DFT results

1. CoSrNa₂O₄(100) surface (space group I4̄), 5.7 Å film: DFT-r2SCAN ionisation energy 5.04 eV
2. SrFeO6I (space group P312), (11-20) surface, 10.4 Å film: r2SCAN+rVV10 (remark: not the ground state) ionisation energy 6.49 eV
3. HfK₂H₆(101̄0) surface (space group P6̄2m), 10.9 Å film: WC ionisation energy 3.97 eV
4. Mo₂WSe₄Te₂ (space group Cm), freestanding sheet, 2 layers: rev-vdW-DF2 (remark: doubtful) ionisation energy 5.59 eV
5. ScIn3GaN5 (space group R3m), (11-20) surface, 6.9 Å film: r2SCAN+rVV10 ionisation energy 5.05 eV
6. Pt₃SnS₈, neutral S-site vacancy (VS) (site 2 of 4) in a sheet, 36-atom cell: DFT-PBEsol (remark: doubtful) ionisation energy 5.97 eV
7. ZnNa₂PH(010) surface (space group P2₁/m), 9.9 Å film: r2SCAN+D3(BJ)-ATM ionisation energy 4.18 eV
8. TcSrO₃(110) surface (space group C2/m), 10.4 Å film: DFT-HSE06 ionisation energy 4.31 eV
9. LiO(112̄0) surface (space group P6̄m2), 6.2 Å film: DFT-r2SCAN ionisation energy 3.96 eV
10. beta-TaNO(110) surface (space group P2₁/c), 3.5 Å film: HSE12 ionisation energy 6.58 eV
11. ordered K₀.₆Na₀.₄I(010) surface (space group Immm), 3.4 Å film: r2SCAN+D3(BJ)-ATM ionisation energy 5.93 eV
12. AcAt₃(0001) surface (space group P6₃/m), 4.9 Å film: DFT-r2SCAN ionisation energy 6.66 eV
13. MoTe₂ (space group P6̄m2), freestanding sheet, 4 layers: rVV10 ionisation energy 4.92 eV; vs lab value: MoTe2 (P63/mmc): ionisation energy = 4.9 eV ((0001) face, photoemission)
14. IrSbS(100) surface (space group Pca2₁), 12.1 Å film: HISS ionisation energy 5.56 eV
15. ordered CdS₀.₇₅Te₀.₂₅(112̄0) surface (space group R3m), 10.6 Å film: DFT-r2SCAN ionisation energy 5.67 eV
16. CaSr₂P₄(010) surface (space group Fdd2), 12.8 Å film: DFT-HSE06 ionisation energy 3.62 eV